We ran rev-vdW-DF2 on the (11-20) surface of alpha-MoB2 [P6/mmm] (10.6 Å film) (remark: doubtful: it includes the strain energy of another functional's geometry) and found that its E<sub>surf</sub> is 2.6 J/m^2. Experimentally, TiO2 (rutile, P42/mnm) has a mean surface energy of 2.2 J/m² (anhydrous surface). We ran SevenNet-0 (machine-learned potential) on a titanium dioxide-II(010) slab (10.9 Å film) and found that its E<sub>surf</sub> is 0.7 J/m^2. We ran MACE-MPA-0 (machine-learned potential) on a Fe<sub>2</sub>CoNi(110) slab [Pmmm] (4.0 Å film) and found that its E<sub>surf</sub> is 2.0 J/m^2. When an In<sub>2</sub>NAs(11-20) slab [P3m1] (5.8 Å film) is calculated with PBEsol, the E<sub>surf</sub> is 0.5 J/m^2.